DFT results

We ran r2SCAN on interstitial Li in Ta5N6 (P63/mcm) and found that its q_Bader(Li) is 0.89 e, its local magnetic moment on Li is 0 μB, its V_rel is 1.6 Å³ and its minimum Li-N distance is 2.15 Å.
We ran r2SCAN on lithium diffusing interstitially in W (Pm-3n) and found that its QTAIM charge of Li in the ground-state configuration is 0.74 e, its m_Li, lowest-energy state is 0 μB, its relaxation volume in the lowest-energy state is 9.5 Å³ and its closest Li-W contact in the lowest-energy structure is 2.12 Å.